Calculated properties

r2SCAN gives orthorhombic YCoAl2 (#63) a phonon energy at which the cumulative resistivity at 77 K reaches 50% of its total of 16 meV.
r2SCAN predicts that monoclinic Zr2Ni7 (#12) has a phonon energy at which the cumulative resistivity at 77 K reaches 50% of its total of 17 meV.
PBEsol+SOC predicts that BaPt2 (Fd-3m) has a phonon energy at which the cumulative resistivity at 77 K reaches 50% of its total of 10 meV.
r2SCAN gives cubic CeRh3 (#221) a phonon energy at which the cumulative resistivity at 77 K reaches 50% of its total of 14 meV.
r2SCAN predicts that tetragonal LaRhGe3 (#107) has a phonon energy at which the cumulative resistivity at 77 K reaches 50% of its total of 13 meV.
r2SCAN gives CoAl6Ge2 (P-62m) a phonon energy at which the cumulative resistivity at 77 K reaches 50% of its total of 13 meV.
r2SCAN predicts that hexagonal BaNi2Al9 (#191) has a phonon energy at which the cumulative resistivity at 77 K reaches 50% of its total of 13 meV.
r2SCAN gives TaW3 (P2/m) a phonon energy at which the cumulative resistivity at 77 K reaches 50% of its total of 19 meV.
PBEsol+SOC predicts that Bi3Se4 (R-3m) has a phonon energy at which the cumulative resistivity at 77 K reaches 50% of its total of 11 meV.
r2SCAN predicts that monoclinic CaPdSi (#14) has a phonon energy at which the cumulative resistivity at 77 K reaches 50% of its total of 9.9 meV.
r2SCAN predicts that hexagonal dihafnium selenide (#194) has a phonon energy at which the cumulative resistivity at 77 K reaches 50% of its total of 11 meV.
PBEsol+SOC gives tetragonal LaPt2Zn2 (#139) a phonon energy at which the cumulative resistivity at 77 K reaches 50% of its total of 5.5 meV.
r2SCAN predicts that Sc4RhIr2 (R-3m) has a phonon energy at which the cumulative resistivity at 77 K reaches 50% of its total of 12 meV.
r2SCAN predicts that hexagonal LaAg2Zn3 (#191) has a phonon energy at which the cumulative resistivity at 77 K reaches 50% of its total of 8.7 meV.
r2SCAN gives LiTbCu2P2 (P-3m1) a phonon energy at which the cumulative resistivity at 77 K reaches 50% of its total of 12 meV.
r2SCAN gives tetragonal Ir5Sn7 (#107) a phonon energy at which the cumulative resistivity at 77 K reaches 50% of its total of 9.6 meV.